Calculated properties

We ran optB88-vdW//rev-vdW-DF2 on Cl abstraction from adsorbed cyclo[CH(SiCl2)CHCHCHCH] giving adsorbed cyclo[CH(SiCl)CHCHCHCH] and adsorbed Cl on Ru/Si-terminated CsCl-type RuSi(110) (remark: not checked against measurements) and found that its reaction energy (each species adsorbed separately) is 0.39 eV.

We ran optB88-vdW//rev-vdW-DF2 on the reaction CCHCH(O)CCC* → CCCCHO* + CHC* on Mo(110) (remark: not checked against measurements) and found that its reaction energy (each species adsorbed separately) is -1.01 eV.

We ran RPBE//rev-vdW-DF2 on the surface reaction Co(CO)(NO)(ads) → Co(NO)(ads) + CO(ads) on Co/Si-terminated CoSi(100) with preadsorbed Si at a coverage of 15.4 nm⁻² (lateral cell area: 1.17 nm²) (remark: this method puts whole depositions too far uphill; the surface itself rearranges; the layer rearranges into a higher form than its reference, and a lower one may exist) and found that its reaction energy (each species adsorbed separately) is -0.01 eV.

When the reaction Sn (second layer) + Ge (top layer) → Sn (top layer) + Ge (second layer) (direct exchange between the top two layers; the two bonded atoms swap places directly, with no adatom or vacancy to help) on H-covered Ge(001)-2×1 (lateral cell area of 2.56 nm²) is calculated with rev-vdW-DF2//r2SCAN+rVV10 (remark: not checked against measurements), the reaction energy is 0.00 eV.

When the reaction CNH* → NH* + C* on Ru(10-11) is calculated with optB88-vdW//rev-vdW-DF2 (remark: not checked against measurements), the reaction energy (each species adsorbed separately) is -1.12 eV.

We ran rev-vdW-DF2//r2SCAN+rVV10 on the reaction SiMe3Cl → SiMe3* + Cl* (SiMe3Cl = chlorotrimethylsilane) on amorphous Al2O3 with 7.2 OH per 100 Å² of surface (slab cell with a surface area of 1.11 nm²) (remark: not checked against measurements; one patch of a glass that a learned potential made; the slab has a lower form) and found that its reaction energy (from the separated reactants to the adsorbed products) is -0.33 eV.

We ran r2SCAN+rVV10//rev-vdW-DF2 on *SiHCl → *SiH + *Cl over Ir(111) (remark: not checked against measurements) and found that its reaction energy (each species adsorbed separately) is -0.33 eV.

When the reaction NiCp(NO)* → Ni(NO)* + (Cp)* on Al/Ni-terminated NiAl(110) is calculated with optB88-vdW//rev-vdW-DF2 (remark: this method puts whole depositions too far uphill), the reaction energy (each species adsorbed separately) is 1.36 eV.

When the etch step *Rh + *O → RhO(g) (the Rh is an adatom, and takes O from the terrace) on O-covered Rh(111) (1.0 O atoms per nm² on the terrace) (A = 0.99 nm² per surface cell) is calculated with rev-vdW-DF2//r2SCAN+rVV10 (remark: not checked against measurements; its electronic state is in doubt; r2SCAN+rVV10's magnetism here may be an artefact), the reaction energy (to the adsorbed products, before desorption) is 0.21 eV.

We ran r2SCAN+rVV10//rev-vdW-DF2 on the reaction Al(CH3CH(CH2)CH3)(Cp)* → Al(CH3CH(CH2)CH3)* + (Cp)* on Al/Rh-terminated RhAl(110) (remark: this method puts whole depositions too far uphill) and found that its reaction energy (each species adsorbed separately) is 0.07 eV.

When the reaction CH2NH2* → CH2* + NH2* on Si/Ti-terminated C54-TiSi2(131) (axes a < b < c) is calculated with r2SCAN+rVV10//rev-vdW-DF2 (remark: not checked against measurements), the reaction energy (each species adsorbed separately) is -0.84 eV.

When the reaction Al(N(CH3)2)(Me-amd)* → Al(Me-amd)* + N(CH3)2* on Al/Co-terminated CoAl(110) (Me-amd: N,N'-dimethylacetamidinate) is calculated with RPBE//rev-vdW-DF2 (remark: this method puts whole depositions too far uphill), the reaction energy (each species adsorbed separately) is 0.22 eV.